| crystal | system | method | remark | pre-exponential factor including the ZPE term at 900 °C (log10 of the value in s⁻¹) |
|---|---|---|---|---|
| a-SiCN:H (39 at.% H, Si36N22C28H54) | reaction Si-C + CH3OH → Si-OCH3 + H-C of one molecule with one Si-C bond, attack on Si bonded to 1 N and 3 C, cleaving one typical 1.9 Å bond to C that carries 1 H and 3 Si, at 104°, 110° and 121° to that bond | transition-state theory on r2SCAN+rVV10 | not checked against measurements; the glass is a bond-switching model; no tunnelling or back reaction | 11.0 |